Formula  Symmetry  System  Method  Remark  Result
α-aluminum(III) oxide  #167  Be$_\text{Al}$ center, growth conditions chosen to minimise the dopant's formation energy, chemical potentials of -4.98 eV (Be) and -6.62 eV (Al) referenced to the elements  r2SCAN with HSE06 band edges + a polaron self-interaction correction  not checked against measurements  formation energy with Fermi level at valence band top (charge 0) 2.20 eV
Mo(N(CH3)2)3(NH2) adsorbed on Mo/N-terminated β-Mo2N(001)  -  -  rev-vdW-DF2  -  shortest bond from adsorbate Mo to surface Mo 2.76 Å; shortest bond from adsorbate N to surface Mo 2.13 Å; longest Mo-N bond length within the adsorbate 2.23 Å; longest C-N bond length within the adsorbate 1.48 Å; Mo-C bond length within the adsorbate 2.65 Å
ferroelectric o-phase (Pca21) HfO$_2$ (001) layer between two grounded N-terminated WN (0001) contacts  -  monodomain ferroelectric 8 cation layers thick, NiAs-phase WN strained to be commensurate with it, sharp interfaces, zero of polarization at cubic fluorite  LDA on r2SCAN+rVV10 geometries  the same calculation in HSE06 missed its lab check; the electrode is strained by up to 6.7%; an electrode reconstructed  electron barrier (interface that the polarization points away from) 1.63 eV; electron barrier (interface that the polarization points toward) 3.96 eV; hole barrier (interface that the polarization points away from) 2.79 eV; hole barrier (interface that the polarization points toward) 0.47 eV
a-GaZnO (Ga:Zn = 2:1)  -  O atom (bonded to 2 Ga and 2 Zn; 2.60 Å from the defect) at an O vacancy holding one H (charge +1; as H on metal; the missing O was bonded to 3 Ga; nearest metals Ga at 1.9 Å, Ga at 2.4 Å, Ga at 2.6 Å, Ga at 3.0 Å and Zn at 3.3 Å)  HSE06 on r2SCAN geometries  such values missed their lab check; a learned potential made the glass; includes a lasting rearrangement of the glass  quadrupole coupling C_Q of ¹⁷O 3.34 MHz